DFT results

r²SCAN gives interstitial P in TiSi2 in Fddd (most stable site, P takes a site of Si and pushes that atom out, P next to 4 Si and 4 Ti, host Si displaced off the lattice sites) a shortest P-Si distance of 2.22 Å, a shortest P-Ti distance of 2.41 Å and a distance of P from the nearest ideal Si site (a vacated one) of 0.27 Å.